Computed values

| Crystal | Symmetry | Case | Method | Remark | Result |
|---|---|---|---|---|---|
| K3TaO8 | I-42m, tetragonal | under biaxial strain of +0.75% in the (001) plane | PBEsol | - | mean electron mass 1.46 electron masses |
| GaAlSb2 | P3m1, trigonal | - | PBEsol | - | density 4.880 g/cm³; mean distance to the nearest neighbour 2.656 Å; lattice constant a 4.329 Å; lattice constant c 21.41 Å; mean distance from the Sb site to its 4 nearest neighbours 2.659 Å |
| Cd2STe | P3m1, trigonal | - | PBEsol | - | density 5.447 g/cm³; mean distance to the nearest neighbour 2.600 Å; lattice constant a 4.352 Å; lattice constant c 7.147 Å; mean distance from the Cd site to its 4 nearest neighbours 2.676 Å |
| LiPSe2 | Cc, monoclinic | under biaxial strain of +2.4% in the (100) plane | GW (G₀W₀@PBE) | - | calculated smallest direct gap 1.937 eV |
| YFe3 | R-3m, rhombohedral | under biaxial strain of -2% in the (0001) plane | PBEsol | - | strain normal to the (0001) plane 1.522 % |
| SnBiSbS4 | I-4m2, tetragonal | - | WC | - | calculated band gap 0.0 eV |
| CsFeSe2 | Immm | spins ferromagnetic | PBE | - | net moment 0.7 μB per atom |
| Ti4CoAl7 | Imm2, orthorhombic | under biaxial strain of -1.5% in the (001) plane | SevenNet-l3i5 (machine-learned potential) | - | energy relative to the unstrained cell 2.701 meV/atom; mean in-plane stress, positive in tension -1.942 GPa |
| SrSnO2 | P4mm | - | r2SCAN+rVV10 | without LO-TO splitting | top optical phonon 415 cm⁻¹ |
| Al5P2As3 | I-4m2, tetragonal | +1% [100] uniaxial strain | PBEsol | - | energy relative to the unstrained cell 0.729 meV/atom; uniaxial stress, positive in tension 1.097 GPa |
| HfSeTe | - | sheet, +6% biaxial strain in its plane | WC | doubtful | ionization potential 5.1 eV |
| titanium dioxide(B) | - | +3.6% [010] uniaxial strain | GFN1-xTB (tight binding) | - | energy relative to the unstrained cell 6.591 meV/atom; uniaxial stress, positive in tension 5.358 GPa |